Computed values

Formula & Space group & Functional & Average volume per atom [A^3/atom] \\
\hline
Ag1 Ni1 Sc2 & P4/mmm, No. 123 & r2SCAN meta-GGA & 17.8 \\
Hf1 Sc2 Zr6 & C2/m, No. 12 & r2SCAN meta-GGA & 23.5 \\
Au1 La2 Pt3 Zn4 & P-4m2, No. 115 & r2SCAN meta-GGA & 19.6 \\
F5 Mn3 O1 & P1, No. 1 & r²SCAN+U & 12.3 \\
F6 Si1 Zn1 & P-31c, No. 163 & r2SCAN meta-GGA & 10.7 \\
Pt2B & Fm-3m & r2SCAN meta-GGA & 12.9 \\
Fe3 Mn1 Si8 & P4/mmm, No. 123 & r2SCAN meta-GGA & 12.4 \\
Cu2 Ni1 Se3 & Cc, No. 9 & r2SCAN meta-GGA & 19.8 \\
Fe1 Ni4 Pt1 & C2/m, No. 12 & r2SCAN meta-GGA & 11.6 \\
Ca1 N6 Sc3 Zr2 & C2/m, No. 12 & r2SCAN meta-GGA & 12.0 \\
As1 P1 Sc1 Zr1 & P4/mmm, No. 123 & r2SCAN meta-GGA & 19.4 \\
AgInSn & Ima2 & r2SCAN meta-GGA & 22.9 \\